DFT results

- amorphous SiO₂ with 4.1 OH/nm², MoF6 adsorbed on a full inhibitor layer of butylphosphonic acid (bound by BuPO3H2 + OH* → PC4H10O3* + H2O; 3.4 per nm²), 1.45 nm² cell: transition-state theory on optB88-vdW//r2SCAN+rVV10 (remark: not checked against measurements; one patch of a glass that a learned potential made; the slab has a lower form; with estimated vibrations) kB T² d ln k_des/dT for molecular desorption at 400 °C 0.73 eV, log10 k_des (k_des in s⁻¹) for desorption of the intact molecule at 250 °C 9.1, log10 k_des (k_des in s⁻¹) for desorption of the intact molecule at 400 °C 10.7, log10 k_des (k_des in s⁻¹) for desorption of the intact molecule at 550 °C 11.7
- substitutional I on the Se site in freestanding 2H-MoSe₂ monolayer: HSE06 (remark: a charge is only barely stable; such values missed their lab check) (0/-1) CTL above the VBM 1.89 eV, (0/-1) CTL below the CBM 0.09 eV, ε(0/-1) vs. vacuum -3.83 eV